DFT results

We ran PBE0@PBE on the (110) surface of Li2SiO3 (space group Cmc21) (4.7 Å film) and found that its theoretical bandgap energy is 6.18 eV.
We ran DFT-LDA on MgAsSe3 (space group R-3) and found that its theoretical bandgap energy is 1.40 eV.